Calculated properties

Q: What does r²SCAN+SOC give for Ga substituting for Zn (site 2 of 2) in TaPt4Zn3 (space group P4/mmm) (16.7% Ga)?
A: The DOS near E_F (about ±0.4 eV) is 0.334 states/eV per atom.

Q: What does PBEsol give for Co2Pd6Ni (space group Fmmm, No. 69)?
A: The unit cell dimension a is 3.802 Å, the lattice parameter b is 11.06 Å, the unit-cell parameter c is 11.42 Å, the density is 11.28 g/cm³, the mean nearest-neighbour distance is 2.557 Å and the shortest interatomic distance is 2.550 Å.